SiGe (F-43m) at a substitutional Zn doping level of 7.3×10²⁰ cm⁻³ (Ge-site dopant fraction x = 3.12%), ordered alloy, periodic array of neutral dopants, at the undoped r2SCAN lattice, site symmetry -43m by r²SCAN (remark: not checked against measurements) => avg. NN bond length at the Zn atom 2.364 angstrom, off-site displacement of the zinc atom 0.00 angstrom, mean NN distance dNN of the replaced atom (undoped host) 2.402 angstrom
gas-phase reaction Cr(CO)5(NMe3) → Cr(CO)5 + NMe3 by PBE0-D3(BJ) (remark: this method missed its lab check) => reaction entropy at 298 K and 1 bar 162 J/(mol K)
Pd(111) (clean surface), O atom (in C5MoO5; bonded to C; O-C 1.16 Å; one of 3 alike) of reacted Mo(CO)6 (split into C5MoO5 (on Pd) and CO (on Pd)), coverage 0.95 per nm² by r2SCAN on r2SCAN+rVV10 geometries (remark: other products may be lower) => ground-state Bader charge of O -1.12 e, Bader charge of O with the core hole (hole charge included) -0.73 e, increase in the adsorbate's Bader electron population with the core hole (an overestimate of the charge transfer) 0.84, highest minus lowest initial-state O 1s core-level shift (CLS) among like atoms 0.34 eV
SiO2 on Si0.75Ge0.25(001) strained to Si, O atom (bonded to 2 Si at 1.62 to 1.63 Å with an angle of 147°; 2.3 Å from the defect's centre; 4.5 Å into the amorphous SiO2 from the interface) at an O vacancy (charge 0; 5.6 Å into the amorphous SiO2 from the interface) in a stack by HSE06 ΔSCF (remark: atoms' shifts narrowly missed their lab check; one small model of the interface; the alloy is an ordered stand-in) => O 1s core-electron binding energy shift (ΔCEBE), zeroed at the interior average of the amorphous SiO2 film without the defect -0.31 eV
Si [Fd-3m], cleavage through a sheet of Ge on Si sites in the (111) plane, 7.8 Ge per nm² or 1 per primitive cell of the plane, neutral cell, cut between atomic planes 2.36 Å apart by r²SCAN (remark: not checked against measurements) => change in work of separation per Ge solute atom vs. the undoped crystal, without surface relaxation -0.16 eV, maximum traction under rigid separation 20.8 GPa, relative change in peak traction with respect to the pure crystal -6.3 %
one Nb atom adsorbed on (2×1)-O/Mo(110) with 1/2 ML O at 3-fold hollow sites, including any reaction with the surface by RPBE (remark: the same calculation in r2SCAN+rVV10 missed its lab check; it reacts with the surface, and a lower structure may well be missing) => adsorption energy relative to the isolated gas-phase atom (positive = exothermic) 5.25 eV
HCOOH adsorbed on Rh(211) precovered with 1.7 (EtCp) per nm², 1.78 nm² cell by rev-vdW-DF2 (remark: this method missed its lab check on clean surfaces; the clean surface's cell may differ in width) => shift in adsorption energy vs. the clean surface (positive if weaker) 0.00 eV
a shorted capacitor of polar (Pca21) HfO2 (001) between Mo(110) electrodes, 8 cation planes thick, bcc Mo strained to fit the film, abrupt single-domain model, polarization counted from cubic fluorite, with 1/2 O added and 1/2 H added for each outermost cation at its top interface by LDA on r2SCAN+rVV10 geometries (remark: not checked against measurements) => ΔΦBn (mean of top and bottom interfaces, up minus down polarization) -0.31 eV, energy asymmetry between the polar states, E(Pup) − E(P_down) -0.10 J/m²
aqueous-phase Si–C bond cleavage by H2O in a Si(OH)3-CH3 cluster model of low-k organosilicate glass, 6 further explicit waters, in pure water, dissociative path by LC-ωPBE-D3(BJ)/SMD//B3LYP-D4 (remark: this method missed its lab check) => ΔGRC relative to isolated reactants (T = 25 °C) 11.0 kJ mol⁻¹, Gibbs energy of the first transition state relative to the separated reactants (Si-C breaks and 3 H transfers, 25 °C) 195.3 kJ/mol, G(intermediate) − G(separated reactants) at 25 °C (bond cleaved, no new bond in its place) 121.0 kJ mol⁻¹, Gibbs free energy of the product complex relative to the separated reactants at 25 °C -71.2 kJ mol⁻¹
TiSi [Pnma, no. 62], Cd substituting for Si (CdSi), rich limits set by the pure elements or spontaneous vacancies, ignoring other compounds by PBEsol on r2SCAN geometries (remark: not checked against measurements) => solution energy of Cd under Ti-rich conditions, relative to bulk Cd 0.99 eV, solution energy of Cd under Si-rich conditions, relative to bulk Cd 2.69 eV
bare monoclinic HfO2(001) substrate, ordered monolayer of the carboxylic acid C13H23F3O2 (R-COOH → RCOO* + H*, R = 12,12,12-trifluorododecyl, H* on a surface anion), 2.53 molecules per nm², 2 per cell by rev-vdW-DF2 (remark: this kind of calculation missed its lab check; includes a rearrangement of the surface) => height of the monolayer's topmost atom above that of the uncoated surface, excluding hydrogen atoms 10.6 angstrom
bilayer of GaSe-type GaInS2 (S-Ga-In-S from the bottom) sliding from AbbA BaaB to AbbA CbbC stacking, sites lettered from the bottom, anions in capitals by LDA (remark: not checked against measurements) => lattice constant (fixed at the monolayer value) 3.660 angstrom, change in the electrostatic potential rise from the vacuum below to the vacuum above -2.9 mV, switchable 2D polarization (half the absolute change in out-of-plane dipole moment per unit area) 0.013 pC/m, energy barrier to sliding out of AbbA BaaB stacking 16.05 meV per unit cell, sliding barrier per area (out of AbbA BaaB stacking) 1.383 meV/Å², sliding barrier out of AbbA CbbC stacking 14.11 meV per unit cell